Simulation summary

| Crystal | Symmetry | Functional | Result |
|---|---|---|---|
| ordered Rb0.5K0.5Te | P-62m | r²SCAN+rVV10 | energy above hull 37 meV/atom; cohesive energy 2.68 eV/atom; density 3.55 g/cm³; formation energy with spin-orbit coupling -0.982 eV/atom |
| LiAgCu2Br4 | I-42m | r²SCAN+rVV10 | mean electron mass 0.28 m_e |
| Cs1 Cu1 S4 Sc2 | Cmcm | r2SCAN | mean electron mass 1.10 m_e |
| Br8 Pt1 Sr2 | C2/m | r²SCAN+rVV10 | nearest neighbours (Pt–Br) 2.47 Å; nearest neighbours (Sr–Br) 2.94 Å |
| Y2(CO3)2(C2O4)·2H2O | Cmcm | r²SCAN+rVV10 | energy above hull 4 meV/atom; cohesive energy 5.72 eV/atom; density 2.54 g/cm³ |
| TiAuIn | P63/mmc | r2SCAN | reflectance (450 nm) 44 %; reflectance (550 nm) 43 %; reflectance (633 nm) 45 %; reflectance (650 nm) 46 % |
| O24 V1 Zr11 | P1 | r²SCAN+U | bulk over shear modulus 2.33; longitudinal sound speed 7.52 km/s; transverse sound speed 3.93 km/s; mean sound speed 4.39 km/s; Debye temperature 576 K; minimum lattice thermal conductivity 1.7 W/(m K) |
| Au1 Nb1 Ta1 Zn1 | Cmm2 | r2SCAN | colour CIELAB (L*) 81; colour CIELAB (a*) 0.00; colour CIELAB (b*) 6; colour CIELAB (C*) 6 |